Relaxed structures from a DFT study of Ru on Ir's site at the 1/2⟨110⟩ 60° dislocation in Ir (Fm-3m)

They can include metastable forms and reference structures, such as a clean host or a free molecule. Learned potentials proposed many of the starting structures, and made any amorphous part.

The defect in the dipole's cell (Ir629Ru), relaxed in PBEsol with the first 417 atoms held:
630
Lattice="41.2196 0 -0.6772 1.2199 26.5685 0.7014 0 0 8.1259" pbc="T T T"
Ir 34.02 0.874 -0.262
Ir 29.19 1.041 -0.292
Ir 24.336 1.26 -0.314
Ir 38.848 0.854 -0.192
Ir 35.643 3.057 -0.193
Ir 30.854 3.17 -0.224
Ir 26.027 3.374 -0.24
Ir 32.51 5.323 -0.163
Ir 27.737 5.492 -0.171
Ir 22.82 5.698 -0.175
Ir 40.429 3.069 -0.131
Ir 37.247 5.254 -0.142
Ir 24.94 7.872 -0.109
Ir 20.484 8.04 -0.073
Ir 26.536 10.019 -0.053
Ir 16.011 7.983 0.024
Ir 21.998 10.23 -0.01
Ir 23.564 12.403 0.025
Ir 17.475 10.246 0.074
Ir 19.005 12.484 0.07
Ir 15.953 14.682 0.139
Ir 20.551 14.695 0.09
Ir 22.118 16.889 0.12
Ir 12.946 10.178 0.213
Ir 14.444 12.432 0.158
Ir 11.351 14.57 0.23
Ir 23.715 19.074 0.159
Ir 25.382 21.24 0.206
Ir 11.497 7.925 0.259
Ir 9.859 12.287 0.304
Ir 27.056 23.379 0.269
Ir 28.732 25.497 0.338
Ir 23.893 25.694 0.313
Ir 8.376 9.992 0.387
Ir 5.27 12.09 0.448
Ir 6.76 14.384 0.36
Ir 2.274 7.549 0.544
Ir 6.922 7.704 0.468
Ir 3.773 9.811 0.503
Ir 2.463 0.949 0.604
Ir 3.997 3.19 0.607
Ir 0.762 5.301 0.563
Ir 5.506 5.436 0.586
Ir 7.292 1.122 0.678
Ir 8.803 3.365 0.669
Ir 10.305 5.602 0.677
Ir 12.145 1.304 0.775
Ir 17.028 1.386 0.948
Ir 13.699 3.519 0.879
Ir 21.9 1.357 1.022
Ir 18.641 3.585 1.041
Ir 36.431 0.846 1.119
Ir 31.609 0.943 1.074
Ir 26.766 1.15 1.052
Ir 33.252 3.097 1.143
Ir 28.447 3.265 1.122
Ir 23.597 3.489 1.104
Ir 15.245 5.711 1.092
Ir 38.034 3.048 1.187
Ir 34.88 5.274 1.2
Ir 39.614 5.263 1.228
Ir 30.131 5.398 1.186
Ir 25.317 5.599 1.183
Ir 20.22 5.746 1.175
Ir 27.206 7.746 1.238
Ir 18.258 8.008 1.315
Ir 22.705 7.995 1.259
Ir 24.265 10.141 1.319
Ir 2.131 25.277 1.271
Ir 19.733 10.259 1.379
Ir 21.284 12.469 1.398
Ir 22.851 14.649 1.43
Ir 5.482 23.209 1.39
Ir 6.988 25.452 1.382
Ir 13.752 7.978 1.495
Ir 15.216 10.219 1.49
Ir 16.726 12.467 1.462
Ir 13.652 14.636 1.533
Ir 18.251 14.704 1.465
Ir 24.428 16.827 1.468
Ir 15.171 16.891 1.512
Ir 19.802 16.921 1.481
Ir 12.038 19.034 1.535
Ir 16.707 19.131 1.51
Ir 21.382 19.122 1.511
Ir 8.789 21.141 1.481
Ir 13.537 21.285 1.504
Ir 18.272 21.353 1.531
Ir 10.291 23.387 1.456
Ir 15.081 23.522 1.514
Ir 11.82 25.629 1.454
Ir 12.154 12.372 1.579
Ir 9.054 14.484 1.645
Ir 10.546 16.768 1.584
Ir 7.398 18.868 1.626
Ir 23.007 21.306 1.554
Ir 24.653 23.467 1.613
Ir 19.867 23.557 1.579
Ir 16.652 25.742 1.564
Ir 21.483 25.749 1.647
Ir 9.222 7.81 1.74
Ir 10.664 10.097 1.656
Ir 7.565 12.187 1.735
Ir 5.95 16.577 1.71
Ir 26.309 25.604 1.682
Ir 6.079 9.893 1.807
Ir 0.049 0.886 1.904
Ir 1.602 3.119 1.934
Ir 3.131 5.362 1.928
Ir 4.603 7.618 1.871
Ir 4.875 1.031 1.997
Ir 6.399 3.274 1.99
Ir 7.892 5.521 1.958
Ir 9.719 1.218 2.072
Ir 11.224 3.461 2.081
Ir 14.583 1.353 2.225
Ir 19.468 1.397 2.347
Ir 16.165 3.555 2.34
Ir 12.782 5.647 2.277
Ir 34.02 0.874 2.447
Ir 29.19 1.041 2.416
Ir 24.336 1.26 2.395
Ir 21.138 3.581 2.435
Ir 38.848 0.854 2.517
Ir 35.643 3.057 2.515
Ir 30.854 3.17 2.485
Ir 26.027 3.374 2.469
Ir 32.51 5.323 2.546
Ir 27.737 5.492 2.538
Ir 17.706 5.741 2.507
Ir 22.82 5.698 2.534
Ir 40.429 3.069 2.577
Ir 37.247 5.254 2.567
Ir 24.94 7.872 2.6
Ir 20.484 8.04 2.636
Ir 16.011 7.983 2.732
Ir 26.536 10.019 2.656
Ir 21.998 10.23 2.698
Ir 23.564 12.403 2.733
Ir 4.559 25.355 2.693
Ir 17.475 10.246 2.783
Ir 19.005 12.484 2.778
Ir 15.953 14.682 2.848
Ir 20.551 14.695 2.799
Ir 17.486 16.921 2.847
Ir 22.118 16.889 2.828
Ir 6.395 21.055 2.807
Ir 11.166 21.22 2.848
Ir 7.888 23.301 2.78
Ir 12.688 23.464 2.837
Ir 9.407 25.544 2.772
Ir 12.946 10.178 2.922
Ir 14.444 12.432 2.867
Ir 11.351 14.57 2.938
Ir 12.857 16.839 2.896
Ir 9.711 18.96 2.923
Ir 14.371 19.093 2.871
Ir 19.045 19.142 2.863
Ir 23.715 19.074 2.867
Ir 25.382 21.24 2.915
Ir 15.905 21.333 2.87
Ir 20.639 21.343 2.898
Ir 17.475 23.554 2.904
Ir 14.233 25.7 2.857
Ir 11.497 7.925 2.968
Ir 9.859 12.287 3.013
Ir 8.244 16.68 2.993
Ir 27.056 23.379 2.977
Ir 22.258 23.529 2.953
Ir 28.732 25.497 3.046
Ir 23.893 25.694 3.022
Ir 19.07 25.762 2.969
Ir 8.376 9.992 3.096
Ir 6.76 14.384 3.069
Ir 6.922 7.704 3.177
Ir 3.773 9.811 3.212
Ir 5.27 12.09 3.156
Ir 2.463 0.949 3.312
Ir 3.997 3.19 3.316
Ir 0.762 5.301 3.272
Ir 5.506 5.436 3.295
Ir 2.274 7.549 3.253
Ir 7.292 1.122 3.386
Ir 8.803 3.365 3.377
Ir 10.305 5.602 3.386
Ir 12.145 1.304 3.484
Ir 13.699 3.519 3.587
Ir 17.028 1.386 3.657
Ir 21.9 1.357 3.731
Ir 18.641 3.585 3.749
Ir 36.431 0.846 3.828
Ir 31.609 0.943 3.783
Ir 26.766 1.15 3.761
Ir 28.447 3.265 3.831
Ir 23.597 3.489 3.813
Ir 15.245 5.711 3.801
Ir 38.034 3.048 3.895
Ir 33.252 3.097 3.852
Ir 34.88 5.274 3.908
Ir 39.614 5.263 3.937
Ir 30.131 5.398 3.894
Ir 25.317 5.599 3.892
Ir 20.22 5.746 3.883
Ir 27.206 7.746 3.947
Ir 18.258 8.008 4.023
Ir 22.705 7.995 3.968
Ir 24.265 10.141 4.028
Ir 2.131 25.277 3.98
Ir 19.733 10.259 4.088
Ir 21.284 12.469 4.106
Ir 22.851 14.649 4.139
Ir 5.482 23.209 4.098
Ir 6.988 25.452 4.091
Ir 13.752 7.978 4.203
Ir 15.216 10.219 4.199
Ir 16.726 12.467 4.17
Ir 13.652 14.636 4.241
Ir 18.251 14.704 4.174
Ir 24.428 16.827 4.177
Ir 15.171 16.891 4.221
Ir 19.802 16.921 4.19
Ir 12.038 19.034 4.244
Ir 16.707 19.132 4.218
Ir 21.382 19.122 4.219
Ir 8.789 21.141 4.19
Ir 13.537 21.285 4.213
Ir 18.272 21.353 4.239
Ir 10.291 23.387 4.164
Ir 15.081 23.522 4.222
Ir 11.82 25.629 4.163
Ir 12.154 12.372 4.288
Ir 10.546 16.768 4.292
Ir 7.398 18.868 4.335
Ir 23.007 21.306 4.263
Ir 24.653 23.467 4.322
Ir 19.867 23.557 4.287
Ir 16.652 25.742 4.273
Ir 9.222 7.81 4.449
Ir 10.664 10.097 4.365
Ir 7.565 12.187 4.444
Ir 9.054 14.484 4.353
Ir 5.95 16.577 4.419
Ir 26.309 25.604 4.39
Ir 21.483 25.749 4.355
Ir 6.079 9.893 4.516
Ir 0.049 0.886 4.613
Ir 1.602 3.119 4.642
Ir 3.131 5.362 4.637
Ir 4.603 7.618 4.579
Ir 4.875 1.031 4.705
Ir 6.399 3.274 4.699
Ir 7.892 5.521 4.667
Ir 9.719 1.218 4.78
Ir 11.224 3.461 4.79
Ir 14.583 1.353 4.933
Ir 16.165 3.555 5.048
Ir 12.782 5.647 4.985
Ir 29.19 1.041 5.125
Ir 24.336 1.26 5.103
Ir 19.468 1.397 5.056
Ir 21.138 3.581 5.144
Ir 34.02 0.874 5.156
Ir 38.848 0.854 5.226
Ir 35.643 3.057 5.224
Ir 30.854 3.17 5.194
Ir 26.027 3.374 5.178
Ir 27.737 5.492 5.246
Ir 17.706 5.741 5.216
Ir 22.82 5.698 5.243
Ir 40.429 3.069 5.286
Ir 32.51 5.323 5.254
Ir 37.247 5.254 5.275
Ir 24.94 7.872 5.308
Ir 20.484 8.04 5.344
Ir 16.011 7.983 5.441
Ir 26.536 10.019 5.365
Ir 21.998 10.23 5.407
Ir 23.564 12.403 5.442
Ir 4.559 25.355 5.402
Ir 17.475 10.246 5.492
Ir 19.005 12.484 5.487
Ir 20.551 14.695 5.508
Ir 22.118 16.889 5.537
Ir 6.395 21.055 5.516
Ir 7.888 23.301 5.489
Ir 12.688 23.464 5.546
Ir 9.407 25.544 5.481
Ir 12.946 10.178 5.63
Ir 14.444 12.432 5.576
Ir 11.351 14.57 5.647
Ir 15.953 14.682 5.556
Ir 12.857 16.839 5.605
Ir 17.486 16.921 5.556
Ir 9.711 18.96 5.631
Ir 14.371 19.093 5.58
Ir 19.045 19.142 5.572
Ir 23.715 19.074 5.576
Ir 11.166 21.22 5.557
Ir 25.382 21.24 5.623
Ir 15.905 21.333 5.579
Ir 20.639 21.343 5.607
Ir 17.475 23.554 5.613
Ir 14.233 25.7 5.565
Ir 11.497 7.925 5.676
Ir 9.859 12.287 5.722
Ir 8.244 16.68 5.702
Ir 27.056 23.379 5.686
Ir 22.258 23.529 5.662
Ir 23.893 25.694 5.73
Ir 19.07 25.762 5.678
Ir 8.376 9.992 5.804
Ir 6.76 14.384 5.778
Ir 28.732 25.497 5.755
Ir 6.922 7.704 5.885
Ir 3.773 9.811 5.921
Ir 5.27 12.09 5.865
Ir 2.463 0.949 6.021
Ir 3.997 3.19 6.024
Ir 0.762 5.301 5.981
Ir 5.506 5.436 6.003
Ir 2.274 7.549 5.961
Ir 7.292 1.122 6.095
Ir 8.803 3.365 6.086
Ir 10.305 5.602 6.094
Ir 12.145 1.304 6.192
Ir 13.699 3.519 6.296
Ir 17.028 1.386 6.366
Ir 21.9 1.357 6.439
Ir 36.431 0.846 6.537
Ir 31.609 0.943 6.492
Ir 26.766 1.15 6.47
Ir 28.447 3.265 6.539
Ir 23.597 3.489 6.521
Ir 18.641 3.585 6.458
Ir 15.245 5.711 6.509
Ir 38.034 3.048 6.604
Ir 33.252 3.097 6.561
Ir 34.88 5.274 6.617
Ir 39.614 5.263 6.645
Ir 30.131 5.398 6.603
Ir 25.317 5.599 6.6
Ir 20.22 5.746 6.592
Ir 27.206 7.746 6.655
Ir 18.258 8.008 6.732
Ir 22.705 7.995 6.677
Ir 24.265 10.141 6.737
Ir 2.131 25.277 6.689
Ir 19.733 10.259 6.796
Ir 21.284 12.469 6.815
Ir 22.851 14.649 6.848
Ir 5.482 23.209 6.807
Ir 6.988 25.452 6.799
Ir 13.752 7.978 6.912
Ir 15.216 10.219 6.908
Ir 16.726 12.467 6.879
Ir 18.251 14.704 6.882
Ir 24.428 16.827 6.886
Ir 15.171 16.891 6.929
Ir 19.802 16.921 6.899
Ir 16.707 19.132 6.927
Ir 21.382 19.122 6.928
Ir 8.789 21.141 6.899
Ir 13.537 21.285 6.922
Ir 18.272 21.353 6.948
Ir 10.291 23.387 6.873
Ir 15.081 23.522 6.931
Ir 11.82 25.629 6.871
Ir 12.154 12.372 6.997
Ir 13.652 14.636 6.95
Ir 10.546 16.768 7.001
Ir 7.398 18.868 7.043
Ir 12.038 19.034 6.952
Ir 23.007 21.306 6.971
Ir 24.653 23.467 7.03
Ir 19.867 23.557 6.996
Ir 16.652 25.742 6.982
Ir 10.664 10.097 7.074
Ir 9.054 14.484 7.062
Ir 5.95 16.577 7.128
Ir 26.309 25.604 7.099
Ir 21.483 25.749 7.064
Ir 9.222 7.81 7.158
Ir 6.079 9.893 7.224
Ir 7.565 12.187 7.153
Ir 0.049 0.886 7.322
Ir 3.131 5.362 7.346
Ir 4.603 7.618 7.288
Ir 4.875 1.031 7.414
Ir 1.602 3.119 7.351
Ir 6.399 3.274 7.407
Ir 7.892 5.521 7.376
Ir 9.719 1.218 7.489
Ir 11.224 3.461 7.498
Ir 14.583 1.353 7.642
Ir 12.782 5.647 7.694
Ir 19.468 1.397 7.765
Ir 16.165 3.555 7.757
Ir 21.138 3.581 7.852
Ir 17.706 5.741 7.925
Ir 4.559 25.355 8.11
Ir 6.395 21.055 8.225
Ir 7.888 23.301 8.198
Ir 9.407 25.544 8.19
Ir 12.857 16.839 8.313
Ir 17.486 16.921 8.265
Ir 9.711 18.96 8.34
Ir 14.371 19.093 8.289
Ir 19.045 19.142 8.28
Ir 11.166 21.22 8.266
Ir 15.905 21.333 8.287
Ir 20.639 21.343 8.316
Ir 12.688 23.464 8.254
Ir 17.475 23.554 8.321
Ir 14.233 25.7 8.274
Ir 8.244 16.68 8.411
Ir 22.258 23.529 8.371
Ir 19.07 25.762 8.387
Ir 34.148 7.5 -0.118
Ir 38.822 7.468 -0.115
Ir 29.502 7.641 -0.119
Ir 35.735 9.696 -0.085
Ir 40.366 9.702 -0.11
Ir 31.114 9.81 -0.073
Ir 37.291 11.905 -0.064
Ir 38.823 14.133 -0.052
Ir 40.34 16.378 -0.074
Ir 41.805 18.627 -0.056
Ir 32.691 11.981 -0.032
Ir 28.118 12.183 -0.007
Ir 34.269 14.167 0.005
Ir 29.71 14.351 0.037
Ru 35.825 16.358 0.03
Ir 25.146 14.57 0.064
Ir 31.29 16.51 0.081
Ir 26.728 16.74 0.107
Ir 37.311 18.569 0.09
Ir 32.865 18.65 0.14
Ir 28.342 18.903 0.157
Ir 35.217 20.871 0.218
Ir 30.177 21.048 0.21
Ir 40.237 20.881 0.269
Ir 36.83 23.015 0.337
Ir 31.898 23.159 0.285
Ir 3.664 16.477 0.445
Ir 38.462 25.213 0.426
Ir 33.595 25.281 0.364
Ir 2.171 14.211 0.517
Ir 41.779 23.073 0.463
Ir 0.67 11.952 0.553
Ir 36.484 7.47 1.238
Ir 41.159 7.496 1.235
Ir 31.819 7.558 1.235
Ir 33.421 9.738 1.276
Ir 38.05 9.683 1.259
Ir 28.818 9.905 1.289
Ir 34.993 11.928 1.308
Ir 39.589 11.914 1.266
Ir 30.401 12.073 1.334
Ir 36.543 14.135 1.331
Ir 41.102 14.16 1.256
Ir 38.076 16.353 1.333
Ir 3.972 20.985 1.345
Ir 25.841 12.299 1.363
Ir 31.987 14.239 1.375
Ir 27.432 14.466 1.405
Ir 33.566 16.401 1.406
Ir 39.548 18.617 1.397
Ir 29.015 16.632 1.451
Ir 35.088 18.561 1.467
Ir 30.621 18.784 1.506
Ir 26.037 19 1.513
Ir 32.639 20.938 1.566
Ir 37.767 20.856 1.582
Ir 27.77 21.152 1.564
Ir 29.471 23.274 1.63
Ir 39.315 23.039 1.737
Ir 34.342 23.051 1.657
Ir 36.027 25.218 1.743
Ir 31.16 25.386 1.703
Ir 4.465 14.287 1.795
Ir 40.907 25.24 1.844
Ir 1.461 9.747 1.895
Ir 2.971 12.011 1.86
Ir 1.385 16.41 1.887
Ir 2.839 18.653 1.851
Ir 1.477 20.936 2.419
Ir 34.148 7.5 2.59
Ir 38.821 7.469 2.594
Ir 29.502 7.641 2.589
Ir 35.734 9.695 2.624
Ir 40.366 9.702 2.598
Ir 31.114 9.81 2.636
Ir 37.292 11.902 2.647
Ir 40.34 16.377 2.636
Ir 32.693 11.984 2.676
Ir 28.118 12.182 2.702
Ir 38.821 14.133 2.657
Ir 34.266 14.159 2.712
Ir 29.71 14.351 2.745
Ir 35.824 16.351 2.722
Ir 41.804 18.627 2.652
Ir 3.046 23.114 2.666
Ir 25.146 14.571 2.773
Ir 31.288 16.511 2.791
Ir 26.728 16.74 2.816
Ir 32.866 18.649 2.848
Ir 37.307 18.58 2.799
Ir 28.342 18.903 2.866
Ir 35.221 20.875 2.927
Ir 30.177 21.048 2.919
Ir 40.237 20.881 2.977
Ir 36.832 23.017 3.046
Ir 31.898 23.158 2.993
Ir 5.106 18.754 3.079
Ir 38.462 25.214 3.134
Ir 33.595 25.281 3.073
Ir 2.171 14.211 3.225
Ir 3.663 16.477 3.155
Ir 41.778 23.073 3.172
Ir 0.67 11.952 3.262
Ir 36.483 7.469 3.947
Ir 41.159 7.496 3.943
Ir 31.819 7.558 3.943
Ir 33.421 9.738 3.985
Ir 38.051 9.682 3.968
Ir 28.818 9.905 3.998
Ir 34.992 11.927 4.018
Ir 39.59 11.914 3.975
Ir 30.401 12.073 4.043
Ir 36.544 14.127 4.046
Ir 41.102 14.159 3.964
Ir 38.079 16.354 4.049
Ir 25.841 12.3 4.071
Ir 31.988 14.24 4.084
Ir 27.432 14.466 4.114
Ir 33.561 16.403 4.121
Ir 39.546 18.617 4.105
Ir 3.972 20.985 4.053
Ir 29.016 16.632 4.16
Ir 35.088 18.569 4.182
Ir 30.621 18.785 4.214
Ir 26.037 19 4.222
Ir 32.639 20.939 4.274
Ir 37.767 20.858 4.292
Ir 27.77 21.152 4.273
Ir 29.471 23.274 4.339
Ir 39.315 23.04 4.446
Ir 34.343 23.051 4.366
Ir 31.159 25.386 4.411
Ir 4.465 14.287 4.503
Ir 36.026 25.218 4.452
Ir 1.461 9.747 4.604
Ir 2.971 12.011 4.569
Ir 1.385 16.41 4.595
Ir 2.839 18.653 4.56
Ir 40.907 25.24 4.552
Ir 1.477 20.936 5.128
Ir 34.148 7.5 5.299
Ir 38.821 7.469 5.302
Ir 29.502 7.641 5.298
Ir 35.734 9.694 5.333
Ir 40.366 9.702 5.307
Ir 31.114 9.81 5.345
Ir 40.341 16.378 5.342
Ir 37.292 11.9 5.352
Ir 32.693 11.984 5.386
Ir 28.118 12.183 5.411
Ir 38.821 14.134 5.366
Ir 34.266 14.159 5.422
Ir 41.804 18.627 5.361
Ir 3.046 23.114 5.375
Ir 29.71 14.351 5.454
Ir 25.146 14.571 5.481
Ir 35.821 16.355 5.463
Ir 31.289 16.51 5.497
Ir 26.729 16.74 5.525
Ir 37.307 18.581 5.509
Ir 32.866 18.649 5.556
Ir 28.342 18.903 5.574
Ir 35.219 20.873 5.634
Ir 30.178 21.048 5.627
Ir 40.237 20.882 5.686
Ir 31.898 23.158 5.702
Ir 5.105 18.754 5.788
Ir 36.831 23.017 5.755
Ir 38.462 25.213 5.843
Ir 33.595 25.281 5.781
Ir 2.171 14.211 5.934
Ir 3.663 16.477 5.862
Ir 41.778 23.073 5.88
Ir 0.67 11.952 5.971
Ir 36.483 7.469 6.656
Ir 41.159 7.497 6.652
Ir 31.819 7.558 6.652
Ir 33.421 9.738 6.693
Ir 38.05 9.683 6.677
Ir 28.818 9.905 6.707
Ir 34.993 11.929 6.727
Ir 39.589 11.915 6.683
Ir 41.102 14.16 6.673
Ir 30.4 12.074 6.752
Ir 25.841 12.3 6.78
Ir 36.542 14.136 6.761
Ir 31.987 14.24 6.794
Ir 27.432 14.466 6.823
Ir 33.565 16.403 6.838
Ir 38.074 16.356 6.765
Ir 39.548 18.618 6.814
Ir 3.972 20.985 6.762
Ir 29.015 16.632 6.869
Ir 35.087 18.561 6.897
Ir 30.621 18.784 6.923
Ir 26.037 19 6.931
Ir 32.638 20.939 6.983
Ir 37.765 20.856 7.001
Ir 27.77 21.152 6.981
Ir 29.471 23.274 7.048
Ir 34.342 23.051 7.074
Ir 31.159 25.386 7.12
Ir 4.465 14.287 7.212
Ir 39.314 23.039 7.155
Ir 36.027 25.218 7.161
Ir 1.461 9.747 7.313
Ir 2.971 12.011 7.277
Ir 1.385 16.41 7.304
Ir 2.839 18.653 7.269
Ir 40.907 25.24 7.261
Ir 1.477 20.936 7.836
Ir 3.046 23.114 8.084
Ir 5.105 18.755 8.496
